When the etch step (*Si)(*SiH)2SiI + I2(g) → (*Si)(*SiH)SiI2 + *SiHI (I2 breaking the Si-Si chain bond) on Si(110), with one H on each top Si atom (1.25 nm² cell) is calculated with r2SCAN+rVV10, the vibrational zero-point correction to ΔE‡ with respect to the pre-reaction adsorption complex is 0.02 eV, the ZPE correction to ETS (referenced to the separated reactants) is 0.02 eV, the change in zero-point energy upon adsorption, before reaction is 0.01 eV and the change in zero-point energy from the separated reactants to the product is 0.03 eV.